| formula | symmetry | theory | remark | alloy formation enthalpy from the Pm-3m parent compounds K3AuO and Na3AuO [meV atom⁻¹] |
|---|---|---|---|---|
| KNa2AuO | P4/mmm | PBE | doubtful: the cell and its end members may not have kept one structure | 35.81 |